Computed values

compound	case	theory	remark	result
carbon-doped oxide (SiCOH) with two CH3 for every three Si (amorphous Si27C18O45H54 model)	reaction Si-O + H2O → Si-OH + H-O of one molecule with one Si-O bond, site selected as typical, Si–O distance 1.61 Å, first shell of 4 O for the attacked Si and 2 Si for the leaving O, Si–O–Si = 145°	transition-state theory on r2SCAN+rVV10	not checked against measurements; the glass is a bond-switching model; no tunnelling or back reaction	log₁₀(k0/s⁻¹) at 25 °C, with the zero-point term absorbed into the prefactor k0 12.5; log10 of the rate constant in s⁻¹ from the pre-reaction complex at 400 °C -1.7; decadic logarithm of the rate in s⁻¹, normalised per bond, with the dissolved molecules in equilibrium with 1 bar of gas at 400 °C -5.2; log₁₀(k0/s⁻¹) at 400 °C, with the zero-point term absorbed into the prefactor k0 11.7; log10 of the rate constant in s⁻¹ from the pre-reaction complex at 900 °C 3.7; decadic logarithm of the rate in s⁻¹, normalised per bond, with the dissolved molecules in equilibrium with 1 bar of gas at 900 °C -0.8
SiOCN (amorphous, 11 at% H, model formula Si40O40N18C10H14)	reaction Si-N + NH3 → Si-NH2 + H-N of one molecule with one Si-N bond, local environment of one typical 1.77 Å bond: 1 O, 2 N and 1 C around the attacked Si, 3 Si around the departing N, with angles of 107° and 122° to the bond at the latter	transition-state theory on r2SCAN+rVV10	not checked against measurements; the glass is a bond-switching model; other bonds change too; includes the molecule's move from another atom, where it may react more easily; leaves out any barrier to the bond's final parting; no tunnelling or back reaction	log₁₀(k0/s⁻¹) at 25 °C, with the zero-point term absorbed into the prefactor k0 15.3; log10 of the rate constant in s⁻¹ from the pre-reaction complex at 400 °C -0.8; log₁₀(k0/s⁻¹) at 400 °C, with the zero-point term absorbed into the prefactor k0 14.2; log10 of the rate constant in s⁻¹ from the pre-reaction complex at 900 °C 5.3; log₁₀(k0/s⁻¹) at 900 °C, with the zero-point term absorbed into the prefactor k0 13.9